Computed values

Calculations on PtSn4 [P3121, no. 152] with BEEF-vdW yield a density of states within about 0.4 eV of the Fermi level of 0.424 states/eV per atom.
With r²SCAN, we obtain for Fe8Pt6CoPd [P-1] (at 10 GPa) a density of states within about 0.4 eV of the Fermi level of 0.507 states/eV per atom, a spin polarisation near the Fermi level of -52.98 % and a largest spin moment on one atom of 3.282 μB.
With rev-vdW-DF2, we obtain for HfZrTi2Te8 [P2/m] (-2.25% uniaxial strain along [100], other dimensions held) a density of states within about 0.4 eV of the Fermi level of 0.440 states/eV per atom, an energy relative to the unstrained cell of 4.043 meV/atom and a uniaxial stress, positive in tension of -2.030 GPa.
Calculations on BaScP2O8 [P-3m1, no. 164] with r²SCAN yield a density of states within about 0.4 eV of the Fermi level of 0.672 states/eV per atom.
With r²SCAN+D3(BJ), we obtain for TaMo3Se6Te2 [Cm, no. 8] (+2% uniaxial strain along [100], other dimensions held) a density of states within about 0.4 eV of the Fermi level of 0.376 states/eV per atom, an energy relative to the unstrained cell of 1.211 meV/atom and a uniaxial stress, positive in tension of 0.831 GPa.
Calculations on CoIn2 [Fddd, no. 70] (+1.5% uniaxial strain along [001], other dimensions held) with HISS yield a density of states within about 0.4 eV of the Fermi level of 0.379 states/eV per atom, an energy relative to the unstrained cell of 2.306 meV/atom and a uniaxial stress, positive in tension of 2.751 GPa.
With GGA-PBEsol, we obtain for SrLaVO4 [I4mm, no. 107] a density of states within about 0.4 eV of the Fermi level of 0.330 states/eV per atom, a spin polarisation near the Fermi level of 57.33 %, a shear modulus (Hill average) of 77.16 GPa, a Young's modulus (Hill average) of 198.7 GPa, a largest spin moment on one atom of 1.291 μB and an energy relative to the Cmmm structure of -4.95 meV/atom.
With OFR2, we obtain for Ru2CuAl6 [C2/c, no. 15] (-1.5% uniaxial strain along [010], other dimensions held) a density of states within about 0.4 eV of the Fermi level of 0.468 states/eV per atom.
With r²SCAN+D3(BJ), we obtain for ordered VPtSe2.5Te1.5 [P3m1, no. 156] a density of states within about 0.4 eV of the Fermi level of 0.531 states/eV per atom, a spin polarisation near the Fermi level of 66.58 % and a largest spin moment on one atom of 1.734 μB.
With v2-sregTM, we obtain for Sr3Ag2Zn2Sb4 [P-3m1, no. 164] a density of states within about 0.4 eV of the Fermi level of 0.100 states/eV per atom.
With GGA-PBEsol, we obtain for Pd2AlSi [P21/c] a density of states within about 0.4 eV of the Fermi level of 0.238 states/eV per atom.
With GGA-PBEsol, we obtain for Ti6C5Se [C2/m, no. 12] a density of states within about 0.4 eV of the Fermi level of 0.314 states/eV per atom.
With r²SCAN, we obtain for NbB2 [P63/mmc] a density of states within about 0.4 eV of the Fermi level of 0.111 states/eV per atom, a Young's modulus (Hill average) of 537.2 GPa, an elastic constant C11 of 549.2 GPa, an elastic constant C13 of 132.7 GPa, an elastic constant C33 of 619.0 GPa and an elastic constant C44 of 241.5 GPa. Measurements on NbB2 (P6/mmm) find a Young's modulus of 630 GPa.
With HSE12s, we obtain for La4Zr3ScBi2Sb2 [C2, no. 5] a density of states within about 0.4 eV of the Fermi level of 1.087 states/eV per atom.
With r²SCAN, we obtain for Ti9Hg3CN2 [P-3m1, no. 164] (on the lattice of Ti9Zn3CN2) a density of states within about 0.4 eV of the Fermi level of 0.764 states/eV per atom.
Calculations on Pb2Sn3HgTe6 [C2/m, no. 12] (-2.4% uniaxial strain along [010], other dimensions held) with r²SCAN yield a density of states within about 0.4 eV of the Fermi level of 0.275 states/eV per atom and a uniaxial stress, positive in tension of -2.003 GPa.